HISS predicts that niobium substituting for aluminum (Nb_Al) (site 3 of 3) in aluminum tetraoxycarbide [Cmc2_1, #36] (4.17% Nb) (remark: doubtful: differences from other cells or methods may come from unequal k-meshes, smearings or other settings) has a largest spin moment on one atom of 0.945 μB.
MS1 gives Sr2CoCuP2 [P-6m2, #187] (remark: doubtful) a largest spin moment on one atom of 1.265 μB.
DFT-r2SCAN predicts that ruthenium substituting for tin (Ru_Sn) in rutile tin dioxide [P4_2/mnm, #136] (1 in 8) (remark: doubtful) has a largest spin moment on one atom of 1.311 μB.
DFT-PBEsol gives the (10-10) surface of CmCl3 [P6_3/m, #176] (6.4 Å film) a largest spin moment on one atom of 6.643 μB.
HSE12s gives V4AlSe8 [F-43m, #216] a largest spin moment on one atom of 1.963 μB.
PBEsol+SOC predicts that Ta2VO6 [P4_2/mnm, #136] (remark: not the ground state) has a largest spin moment on one atom of 2.303 μB and a largest orbital moment on one atom, in size of 0.055 μB.
DFT-r2SCAN predicts that johannsenite (CaMnSi2O6) (remark: not the ground state) has a largest spin moment on one atom of 4.370 μB.
SCAN+rVV10 gives a nanosheet of vanadium diselenide [P-6m2, #187] (3 layers) a largest spin moment on one atom of 1.146 μB.
mBEEF gives the (001) surface of nickel metavanadate [C2/c, #15] (10.6 Å film) a largest spin moment on one atom of 1.672 μB.
DFT-r2SCAN gives SrNi2ZnF8 [Cmmm, #65] a largest spin moment on one atom of 1.760 μB.
r2SCAN+rVV10 predicts that molybdenum substituting for nickel (Mo_Ni) in ilmenite-type nickel titanate (1 in 8) (remark: not the ground state; doubtful: the result may have an error that comes from the set-up or the analysis) has a largest spin moment on one atom of 1.772 μB.
DFT-r2SCAN predicts that the (001) surface of ErAgTe2 [P-42_1m, #113] (9.4 Å film) (remark: doubtful: the cell isn't fully relaxed) has a largest spin moment on one atom of 2.899 μB.